Simulation summary

compound; case; method; remark; passivation reaction energy (negative if exothermic) exchanging atoms with Ge and α-Ga (Fermi level at mid-gap of GaAs) [eV]
Ga dangling bond (backed by two As and one O) with Ge in place of the Ga near the interface of Al2O3 on Ga-terminated GaAs(001); 0.7 Å from interface 1 into the GaAs, whose upper (001) face is cation-terminated and abuts Al₂O₃; HISS; "one site in one model; a hybrid's energy for a metal is a doubtful reference; not checked against measurements"; 0.84